{"formula": "a stack of WS2, MoS2 and WS2 (bottom to top) in AbA BcB AbA stacking", "case": "sites lettered from the bottom, anions in capitals, strained to a common lattice", "xc": "LDA", "remark": "not checked against measurements", "VBM energy with the top-side vacuum level set to zero [eV]": -5.356, "conduction band edge E_c relative to the vacuum level on the upper side [eV]": -4.306}
{"formula": "5-layer stack of BN in Ab Ca Ac Ca Ac stacking", "case": "stacking notation starts at the bottom, capitals mark anions", "xc": "HSE06 on r2SCAN+rVV10 geometries", "remark": "not checked against measurements", "E_VBM − E_vac (top-side vacuum, k at 0.93 of Γ→K) [eV]": -6.618, "fraction of the VBM probability density in layer 1 from the bottom [%]": 1, "fraction of the VBM probability density in layer 2 from the bottom [%]": 12, "fraction of the VBM probability density in layer 3 from the bottom [%]": 28, "fraction of the VBM probability density in layer 4 from the bottom [%]": 36, "fraction of the VBM probability density in layer 5 from the bottom [%]": 24}
{"formula": "a 3-layer stack of MoSe2 in AbA CaC AcA stacking", "case": "sites lettered from the bottom, anions in capitals", "xc": "LDA", "remark": "not checked against measurements", "VBM energy with the top-side vacuum level set to zero [eV]": -5.213, "conduction band edge E_c relative to the vacuum level on the upper side [eV]": -4.295}
{"formula": "5-layer stack of H-MoTe2 in AbA CaC AbA CaC AbA stacking", "case": "stacking notation starts at the bottom, capitals mark anions", "xc": "optB86b-vdW", "remark": "not checked against measurements", "VBM energy with the top-side vacuum level set to zero [eV]": -4.988, "conduction band edge E_c relative to the vacuum level on the upper side [eV]": -4.143}
{"formula": "monolayer NbOBr2 (NbOI2 type)", "case": "after relaxation of an initially polar structure", "xc": "LDA", "remark": "not checked against measurements; it has no polar well", "VBM energy with the top-side vacuum level set to zero [eV]": -5.858, "conduction band edge E_c relative to the vacuum level on the upper side [eV]": -5.179}
{"formula": "2L WSe2 (3R, AbA/BcB)", "case": "out-of-plane pressure of 1 GPa, stacking labeled bottom to top, anions in uppercase", "xc": "r2SCAN+rVV10", "remark": "not checked against measurements", "E_VBM(Γ) − E_vac (top side) [eV]": -5.181, "fraction of the VBM probability density in layer 1 from the bottom [%]": 46, "fraction of the VBM probability density in layer 2 from the bottom [%]": 54, "conduction band minimum at K relative to the top vacuum level [eV]": -3.728, "wavefunction weight on layer 1 from the bottom at the conduction band edge E_c [%]": 100, "wavefunction weight on layer 2 from the bottom at the conduction band edge E_c [%]": 0.00}
{"formula": "4-layer WS2 slab with the stacking sequence AbA BcB CbC AcA", "case": "stacking notation starts at the bottom, capitals mark anions", "xc": "HSE06 on r2SCAN+rVV10 geometries", "remark": "not checked against measurements", "E_VBM(Γ) − E_vac (top side) [eV]": -5.520, "fraction of the VBM probability density in layer 1 from the bottom [%]": 10, "fraction of the VBM probability density in layer 2 from the bottom [%]": 40, "fraction of the VBM probability density in layer 3 from the bottom [%]": 40, "fraction of the VBM probability density in layer 4 from the bottom [%]": 10, "conduction band minimum at K relative to the top vacuum level [eV]": -3.801}
{"formula": "5-layer MoS2 slab with the stacking sequence AbA-CaC-AcA-CaC-AbA", "case": "stacking notation starts at the bottom, capitals mark anions", "xc": "rev-vdW-DF2", "remark": "not checked against measurements", "VBM energy with the top-side vacuum level set to zero [eV]": -5.598, "conduction band edge E_c relative to the vacuum level on the upper side [eV]": -4.658}